First-principles data

r2SCAN+rVV10 run on Ti2AlC (0001) (P6_3/mmc)/InP (111)B (F-43m) junction (remark: this method failed a lab check: work of separation) finished: interfacial work of separation = 3.92 J/m²
r2SCAN+rVV10 run on ScAl3 (100) (Pm-3m)/Cu (100) (Fm-3m) junction, lattice match 2 finished: interfacial work of separation = 3.25 J/m², minimum distance across the interface d_min = 2.42 Å, Φ(ScAl3) − Φ(Cu) = -0.201 eV